crystal	symmetry	system	theory	remark	net spin within the atom's Voronoi cell [electrons]
4H-carborundum	-	Be$_\text{Si}$–Mg$_\text{Si}$ center, 4H polytype, charge -1, spin 1/2, on the hexagonal site of Si and the hexagonal site of Si, about C1 symmetry, nucleus: Si with 4 C at 1.84 to 1.91 Å, 1.87 Å from the atom with the most spin	PBEsol on HSE06 geometries	may be spin-contaminated	0.012
o-hafnium dioxide	Pca2$_1$, #29	F$_\text{O}$–Ti$_\text{Hf}$ center, charge -1, spin 1, on the O site with 3 Hf at a mean 2.10 Å, about C1 symmetry, nucleus: Hf with 7 O at 2.06 to 2.29 Å, 3.48 Å from the atom with the most spin	DD-PBE0 on HSE06 geometries	the electron may be partly the host's own	0.004